Computed values

monoclinic CaF$_{6}$Mn$_{2}$ (#12), ion: F, by: vacancy by the learned potential PET-OMat (on structures that it relaxed and DFT didn't) → migration barrier for F by vacancies, by a learned potential 0.38 eV
tetragonal CaF$_{4}$Sr (#123), ion: F, by: vacancy by the learned potential PET-MAD (on structures that it relaxed and DFT didn't) → migration barrier for F by vacancies, by a learned potential 0.17 eV, migration barrier for F by vacancies in all three directions, by a learned potential 0.47 eV